Computed values

[PBEsol+DMFT at 600 K with a fixed double counting, paramagnetic] CoFe2Mn (Fm-3m), double counting: fixed, bands: pbesol, kelvin: 600: energy gap from paramagnetic DMFT = 0.0 eV, largest long-time local moment (z component, paramagnetic DMFT) = 2.74 Bohr magnetons, largest instantaneous local magnetic moment along one axis from DMFT = 3.17 Bohr magnetons
[DFT (r2SCAN)] Na4Li5B3O9 (C2/c): compression modulus = 70 GPa
[DFT (r2SCAN)] SrCu2GeS4 (I-42m): density = 4.23 g/cm^3, decomposition energy (negative if stable) = 48 meV/atom, E_coh per atom = 4.06 eV atom⁻¹ [measured: SrCu2GeS4 (trigonal): density = 4.12 g/cm³ (calculated from X-ray cell)]
[the RPA on the volume (on r²SCAN's orbitals)] CdLiRbTe2 (I-4m2): V_RPA = 31.51 A^3/atom
[DFT (r2SCAN)] In2S3 (Cc), (100) surface (remark: perhaps lowered by a distortion): specific surface energy = 0.4 J m⁻²
[DFT (r2SCAN)] MoW2Ti3B4 (Amm2): E_f = -0.7 eV atom⁻¹
[DFT (r2SCAN)] Al2Ca5(021) (Ibam): work function = 3.0 eV
[G0W0 with the Bethe-Salpeter equation (from r²SCAN)] ZrSi2O6 (C2/c): lowest direct excitonic transition energy from G₀W₀ and the Bethe–Salpeter equation = 6.66 eV, calculated electron–hole binding energy counted in the optical gap E_opt = 1.83 eV
[DFT (r2SCAN)] Zr4YN4 (C2/m): density = 6.72 g/cm^3, decomposition energy (negative if stable) = 38 meV/atom, E_coh per atom = 6.84 eV atom⁻¹, D(EF) = 0.44 per eV per atom
[the RPA on formation and cohesion (on r²SCAN's orbitals)] L12-ordered Ni3Co (remark: from ferromagnetic hcp Co): RPA formation energy = -0.025 eV atom⁻¹
[DFT (r2SCAN)] NiAs-type NbS: G-modulus = 104 GPa, Young modulus = 263 GPa
[AFQMC on cohesion (against r²SCAN)] AlGaAsP (Cc): ΔE_coh (AFQMC − DFT) = 0.07 eV atom⁻¹